Calculated properties

harmonic transition-state theory on rev-vdW-DF2 predicts that N$_{2}$H$_{4}$* → 2 NH$_{2}$* on F-precovered Ir(211) (12.8 F/nm²) (supercell area of 1.09 nm²) (remark: this method missed its lab check on clean surfaces' barriers; the layer rearranges into a higher form than its reference, and a lower one may exist; any barrier to entering the layer is left out) has a log10 of the reactive sticking coefficient at 300 °C, neglecting site blocking by the layer of 0.0.
harmonic transition-state theory on r2SCAN+rVV10//rev-vdW-DF2 predicts that CH$_{3}$CH$_{2}$I* → C$_{2}$H$_{5}$* + I* on Rh(111) already carrying 9.9 × 10¹⁴ F adatoms/cm² (supercell area of 1.01 nm²) (remark: the same calculation in rev-vdW-DF2 missed its lab check on clean surfaces' barriers; any barrier to entering the layer is left out; the slab's lower magnetic state isn't used) has a log10 of the reactive sticking coefficient at 300 °C, neglecting site blocking by the layer of 0.0.
harmonic transition-state theory on rev-vdW-DF2 gives the reaction Ru(CH2CHCHCH2)(PhEt)* → Ru(CH2CHCHCH)(PhEt)* + H* on Ru(0001) precovered with 7.5 CO per nm² (1.59 nm² cell, PhEt: ethylbenzene) (remark: this method missed its lab check on clean surfaces' barriers; may be too fast, as any rise to the separated fragments isn't counted) a log10 of the reactive sticking coefficient at 300 °C, neglecting site blocking by the layer of 0.0.
harmonic transition-state theory on r2SCAN+rVV10//rev-vdW-DF2 gives the dissociation of adsorbed MoOF$_{4}$ into adsorbed MoOF$_{3}$ and F on C$_{2}$H$_{5}$-precovered Mo(110) (3.6 C$_{2}$H$_{5}$ per nm²) (supercell area of 1.12 nm²) (remark: the same calculation in rev-vdW-DF2 missed its lab check on clean surfaces' barriers; the barrier may be too high, as the path starts above the reactants' lowest state; may be too fast, as any rise to the separated fragments isn't counted) a log10 of the reactive sticking coefficient at 300 °C, neglecting site blocking by the layer of 0.0.